First-principles data

| Compound | Space group | Case | Theory | Remark | Result | experiment |
|---|---|---|---|---|---|---|
| ScAl3 | R-3m | - | GGA-PBEsol | - | DOS within ~0.4 eV of EF 0.337 states/eV per atom; polycrystalline shear modulus in the Voigt-Reuss-Hill approximation 76.02 GPa; Young's modulus (Voigt–Reuss–Hill average) 179.0 GPa; elastic constant C11 196.2 GPa; elastic constant C12 43.28 GPa; elastic constant C13 39.80 GPa | ScAl3 (L1_2, Pm-3m): shear modulus = 68 GPa (298 K), Young's modulus = 166 GPa (298 K) |
| La2AlGa | Pm | - | r²SCAN | - | DOS within ~0.4 eV of EF 0.938 states/eV per atom; largest normal-mode wavenumber at the simulation cell's Brillouin-zone center 271.0 1/cm; alloy formation enthalpy from the Cmcm parent compounds LaGa and LaAl -5.752 meV atom⁻¹ | - |
| AlB2P3 | P3m1, trigonal | at 7.5 GPa | HSE03 | - | DOS within ~0.4 eV of EF 0.102 states/eV per atom | - |
| Sc2SbS | C2/m, monoclinic | - | AM05 | - | DOS within ~0.4 eV of EF 0.471 states/eV per atom | - |
| Hf5TiS6 | P-62m, hexagonal | -1% biaxial strain in the (0001) plane | HSE | - | DOS within ~0.4 eV of EF 0.087 states/eV per atom; energy relative to the unstrained structure 3.060 meV atom⁻¹; ⟨σ∥⟩ (tension positive) -2.956 GPa | - |
| Nb2TiSnS8 | P-1, triclinic | +3% uniaxial strain along [001] | r2SCAN+D3(BJ) | - | DOS within ~0.4 eV of EF 0.414 states/eV per atom; energy relative to the unstrained structure 6.888 meV atom⁻¹; uniaxial tensile stress (negative in compression) 3.514 GPa | - |
| FeCoPd2P2 | P-4m2 | - | optB88-vdW | - | DOS within ~0.4 eV of EF 0.632 states/eV per atom | - |
| BaYZn4 | C2/m, monoclinic | - | SG4 | - | DOS within ~0.4 eV of EF 0.737 states/eV per atom | - |
| Ta2NbC3 | Amm2, orthorhombic | - | optB88-vdW | - | DOS within ~0.4 eV of EF 0.751 states/eV per atom | - |
| Co4CuAgAl4 | Pm, monoclinic | - | HISS | doubtful: the cell isn't fully relaxed | DOS within ~0.4 eV of EF 0.251 states/eV per atom; spin polarisation in the vicinity of the Fermi level -15.55 %; largest single-site spin moment (m_max) 1.977 Bohr magnetons; alloy formation enthalpy from the R3m parent compounds Co2AgAl2 and Co2CuAl2 48.50 meV atom⁻¹ | - |
| WSi2 | Fmmm, orthorhombic | - | r²SCAN | - | DOS within ~0.4 eV of EF 0.100 states/eV per atom | - |
| Pd9AlIn2 | Immm, orthorhombic | +1.6% biaxial strain in the (001) plane | TM | - | DOS within ~0.4 eV of EF 0.563 states/eV per atom | - |
| Ta2Nb4C3N3 | P3m1, trigonal | - | vdW-DF-cx | - | DOS within ~0.4 eV of EF 0.388 states/eV per atom | - |
| Co3RhFe2Ga2 | Fmmm | - | HSE | - | DOS within ~0.4 eV of EF 0.263 states/eV per atom; spin polarisation in the vicinity of the Fermi level -18.02 %; polycrystalline shear modulus in the Voigt-Reuss-Hill approximation 94.73 GPa; Young's modulus (Voigt–Reuss–Hill average) 235.8 GPa; largest normal-mode wavenumber at the simulation cell's Brillouin-zone center 286.2 1/cm; largest single-site spin moment (m_max) 3.328 Bohr magnetons | - |
| ordered Sn0.25Si0.75 | P3m1, trigonal | on the lattice of GeSi3 | TASK | - | DOS within ~0.4 eV of EF 0.074 states/eV per atom | - |
| ZrSe | P4/nmm, tetragonal | - | DFT-LDA | - | DOS within ~0.4 eV of EF 0.586 states/eV per atom | - |